Computed values

crystal  case  theory  remark  shortest C–H distance between the molecule and the surface (C in the molecule, H in the surface) [Å]  precursor Hf height relative to the top of the undisturbed layer (highest heavy atom) [Å]  sum of the Bader net atomic charges over the adsorbed molecule [e]
a-Si3N4 with 4.3 NH2/nm² and 4.3 NH/nm²  (cyclopentadienyl)tris(dimethylamido)hafnium adsorbed on a full inhibitor layer of butylamine (bound by BuNH2 → C4H11N*; 1.7 per nm²), less one molecule per cell,, supercell area of 1.16 nm²  r2SCAN+rVV10  one patch of a glass that a learned potential made; the slab has a lower form  2.21  0.2  0.01